Computed values

ZrTiO4 in P2/c, (11-1) surface, ending in 2 O over O
functional: r2SCAN
calculated surface band gap: 3.28 eV